Calculated properties

Crystal, Symmetry, Case, Theory, Remark, Result
CuSn2GaO4 (100), C2/m, 5.6 Å film, mBEEF, doubtful: it includes the strain energy of another functional's geometry, surface energy σ 0.17 J m-2
Ag2PbMnCl6, R-3, -, HISS, -, C44 10.49 GPa; maximum local spin moment 4.664 μB; Poisson's ratio ν_H in the Hill approximation 0.373; aggregate compressional wave velocity V_P 3.286 km s⁻¹; aggregate shear-wave velocity V_S 1.480 km s⁻¹; elastic Debye temperature θ_D 166.8 K